[DFT-LDA] orthorhombic PdNiGe2 (Pmn21): computed band gap = 0.00 eV
[GGA-PBE] orthorhombic Al2LaCeSi2(010) surface (Imm2), 8.5 Å film: computed band gap = 0.00 eV